Computed values

[r²SCAN] Hf3Zr2Fe2 [C2/m], (20-1) surface, ending in Hf over Fe and, on the other side, ending in 2 Zr over Hf: mean E_surf = 1.81 J/m^2, directionally averaged mean tensile surface stress f = 1.3 N/m
[r2SCAN with HSE06 band edges] FO₃ScTe [Pnna], Zr substituting for Sc (Zr_Sc), 4c site (0.25, 0, 0.18): ZPL energy for hole capture by the 0 charge state = 3.27 eV, reorganization energy for hole capture by the q = 0 defect = 2.07 eV, ⟨ħω⟩ (h⁺ capture, initial q = 0) = 43 meV, Huang–Rhys factor S (lower bound, hole capture, q = 0) = 48.3, classical barrier for nonradiative hole capture in charge state 0 = 0.17 eV, emission peak energy for radiative hole capture in charge state 0 = 1.20 eV
[r2SCAN+rVV10] rhombohedral bismuth triiodide, small electron polaron: polaron stabilization energy = 0.33 eV, Ec − Et = 1.02 eV, structural distortion energy ΔE_dist = 0.69 eV, hopping energy barrier E_hop = 0.09 eV
[HSE] BaCu2GeSe4 [P3121], K on Ba's site: E(0/−) - E_VBM = 0.06 eV, E_CBM - E(0/−) = 1.61 eV
[r2SCAN+rVV10] Ge₀.₈₇₅Cd₀.₁₂₅Se [Pnma], random substitutional alloy (remark: The cell didn't keep the structure that is given, since its atoms moved up to 1.0 Å from their sites, the atoms of one kind of site moved 0.71 Å together and it was strained by 10%, so its values are those of a distorted form): V/N = 24.1 Å³ per atom
[HSE] La₂O₅Sn [Pnma], (101) surface plane, outermost layer SnO₂, subsurface LaO₂, from the bulk band edges: valence band maximum below the vacuum level = 6.52 eV
[r2SCAN+rVV10] Br₆ClNb₃S [P3m1]: area-normalized exfoliation energy = 17.3 meV/Å², energy of exfoliation = 68 meV atom⁻¹, ΔV_vac across the monolayer = 0.84 eV, layer thickness d (between outermost atomic centres) = 3.44 Å, lattice strain on going from bulk to free-standing monolayer = 0.0 %
[r²SCAN] Nb0.5Ta0.5Al3 [I4/mmm], random alloy: mixing energy per atom (ΔE_mix) = -0.8 meV atom⁻¹, interaction parameter Ω = -0.013 eV per shared site, crystallographic density Dx = 5.76 g/cm³, deviation from Vegard's law, (V − V_Vegard)/V_Vegard = 0.0 %
[HSE] monoclinic hafnium oxide [P2₁/c], C–Sn defect pair (C_O–Sn_Hf) (remark: some electrons of C_O–Sn_Hf(-4) may be the host's own): association energy ((C_O–Sn_Hf)′′′′ from C_O′′ + Sn_Hf′′, energy released on pairing) = -1.11 eV
[r2SCAN with HSE06 band edges] CdCuGaS₃ [Cm], missing Cd atom (V_Cd) (remark: further charges may be stable): number of unpaired electrons in the 0 charge state = 0.00, number of unpaired electrons in the -1 charge state = 1, number of unpaired electrons in the -2 charge state = 0.00
[r2SCAN+U] CuFeO₆Y₂ [P2₁/c], (101̄) surface plane, outermost layer 2 O, subsurface O: E_surf = 1.52 J/m^2
[r2SCAN+U+rVV10] vanadium tetrafluoride [P2₁/c]: area-normalized exfoliation energy = 16.1 meV/Å², energy of exfoliation = 42 meV atom⁻¹, ionization potential (IP) of the isolated layer = 8.99 eV, electron affinity of an isolated layer = 6.79 eV
[r²SCAN] B₂CeRu₂ [Fddd], (010) surface plane, outermost layer B, subsurface CeRu₂: E_surf = 2.09 J/m^2
[r2SCAN+rVV10] BrTe₂ThTl [P2₁/m]: ΔE_hull = 45 meV atom⁻¹, atomisation energy per atom = 4.26 eV/atom, crystallographic density Dx = 6.60 g/cm³, energy of formation including the spin-orbit interaction = -1.188 eV/atom
[r2SCAN with HSE06 band edges] Ga2Si2O7 [P21/c], Ga on Si's site (remark: further charges may be stable): E(2+/0) - E_VBM = 0.35 eV, E_CBM - E(2+/0) = 5.48 eV, E(0/−) - E_VBM = 1.61 eV, E_CBM - E(0/−) = 4.22 eV
[r²SCAN] beta-aluminum titanate [Cmcm], (100) surface plane, outermost layer Al₂TiO₅, subsurface Al₂TiO₅: offset of occupied surface levels above the VB edge = 0.28 eV, depth of empty surface states below the conduction band minimum = 0.16 eV, average surface stress (fxx + fyy)/2 (positive in tension) = 3.2 N/m
[r²SCAN] SZr₂ [Pnnm], (010) surface plane, outermost layer S (out of ZrS), subsurface a half-occupied layer of Zr, Zr (out of ZrS), S, Zr, SZr2, Zr, Zr, SZr2, Zr, S, ZrS, 2 Zr, ZrS and S: average surface stress (fxx + fyy)/2 (positive in tension) = 1.1 N/m
[r2SCAN+rVV10] AlBa₂Pd [R3m]: net magnetic moment μ = 0.19 μ_B/atom
[HSE] HZO [Pc], Ga–Ti defect pair (Ga_Hf–Ti_Hf), atomically ordered alloy (remark: the host may rearrange around Ga_Hf–Ti_Hf(+1); the host may rearrange around Ga_Hf–Ti_Hf(+2)): E(2+/+) - E_VBM = 0.40 eV, E_CBM - E(2+/+) = 5.19 eV
[r²SCAN] α-quartz germanium dioxide [P3₁21], migration of the Ag interstitial, singly positive: migration energy (Em) parallel to [0 0 1] = 0.18 eV, upper bound for the barrier height of long-range 3-D migration = 1.11 eV
[r2SCAN with HSE06 band edges] RhSbSe [P2₁3], missing Se atom (V_Se), under the most favorable growth conditions for the defect: ΔEf(q = +2) with the Fermi energy at the VBM = 1.64 eV, ΔEf(q = +1) with the Fermi energy at the VBM = 1.97 eV, ΔEf(q = 0) with the Fermi energy at the VBM = 2.38 eV
[r2SCAN+U] FeO₆TaTi [P4₂nm], (110) surface plane, outermost layer 3 O, subsurface Fe₂Ti₂Ta₂O₆: offset of occupied surface levels above the VB edge = 0.27 eV, depth of empty surface states below the conduction band minimum = 0.38 eV, average surface stress (fxx + fyy)/2 (positive in tension) = 1.0 N/m
[r²SCAN] RuRhZnSn [F-43m], (100) surface, ending in ZnSn over RuRh: work function Φ = 4.00 eV
[r2SCAN+rVV10] C₇H₈O₂S [P2₁/c]: C–H nearest-neighbor distance = 1.08 Å, NN C–C separation = 1.39 Å, O–S nearest-neighbor distance = 1.45 Å